Calculated properties

Q: What does r2SCAN meta-GGA give for Fe₃H (I4̄m2, #119)?
A: The shear modulus is 57 GPa and the Young's modulus is 154 GPa.